Calculated properties

When the recoil ejection of F from the surface of initially bare TiN(100), then modified (N replaced by 3 F: 2.8 per nm²) (kick along the outward normal to the F atom, which has 2 F-Ti bonds to the surface and is outermost, 0.71 nm² cell at 0 K) is calculated with r2SCAN molecular dynamics (remark: not checked against measurements; the fragment may still share charge with the slab where its flight was stopped), the recoil ejection threshold is 9.34 eV and the recoil threshold energy normalised by the frozen-atom removal energy is 1.38.

We ran r2SCAN molecular dynamics on the recoil ejection of SiH2 from the surface of H-terminated Si0.5Ge0.5(100)-(2×1) (one H per dimer atom) after addition of 0.8 HCl per nm² (kick along the outward normal to the group SiH2 as a whole, which has 2 Si-Si bonds to the surface and whose Si lies 1.84 Å below the highest atom, 1.22 nm² cell at 0 K) (remark: not checked against measurements; the threshold for a recoil of one of its atoms alone could be quite different) and found that its recoil ejection threshold is 6.04 eV and its recoil threshold energy normalised by the frozen-atom removal energy is 1.18.